Calculated properties

When molybdenum triboride (R-3m, rhombohedral) is calculated with vdW-DF3-opt2, the electronic density of states near the Fermi level (within about 0.2 eV) is 0.118 states/eV per atom.

When AuYTe2 (R3m) is calculated with r²SCAN+D3(BJ), the electronic density of states near the Fermi level (within about 0.2 eV) is 0.430 states/eV per atom and the mean magnitude of the group velocity on the Fermi surface is 1.407 10⁵ m/s.

We ran optB88-vdW on hafnium disilicide (P6_222, hexagonal) and found that its electronic density of states near the Fermi level (within about 0.2 eV) is 0.367 states/eV per atom.

When LaScGa2 (P4/mmm, tetragonal) (uniaxial strain ε = -1% along [001]) is calculated with optB88-vdW, the electronic density of states near the Fermi level (within about 0.2 eV) is 0.629 states/eV per atom, the mean magnitude of the group velocity on the Fermi surface is 3.654 10⁵ m/s, the strain-induced change in total energy is 0.662 meV per atom and the σ_uniaxial (tensile > 0) is -0.804 GPa.

We ran DFT-LDA on CdHgSe2 (R3m, rhombohedral) and found that its electronic density of states near the Fermi level (within about 0.2 eV) is 0.265 states/eV per atom and its mean magnitude of the group velocity on the Fermi surface is 1.922 10⁵ m/s.

We ran DFT-LDA on Au5AgZn (P4/mmm, tetragonal) and found that its electronic density of states near the Fermi level (within about 0.2 eV) is 0.267 states/eV per atom.

We ran r²SCAN-L on W6SiAs (Pm-3, cubic) and found that its electronic density of states near the Fermi level (within about 0.2 eV) is 0.503 states/eV per atom.

We ran HSE06 hybrid DFT on dithallium selenide (P-3m1, trigonal) (constrained to the In2Se lattice) and found that its electronic density of states near the Fermi level (within about 0.2 eV) is 0.119 states/eV per atom.